Simulation summary

amorphous SiO2 with 4.1 OH per nm², Si atom (in C2H8NSi; bonded to 2 H and N, and to O of the surface) of the adsorbed product of the step O-SiH(NMe2)2* → O-SiH2(NMe2)* + MeN=CH2 (earlier: SiH(NMe2)3 binds at O-H and loses NMe2 as HNMe2), coverage 0.69 per nm²
functional: PBEsol ΔSCF on r2SCAN+rVV10 geometries
remark: its lab check passed, but had no case like this; one small patch, and a learned potential made the glass; the surface is metastable, as it has a lower form; the product may have lower forms
Si 2p3/2 binding energy (referenced to the vacuum level of the adsorbate-free surface, calibrated to one measured line): 107.51 eV
Si 2p3/2 core-level shift with respect to the substrate line: -1.08 eV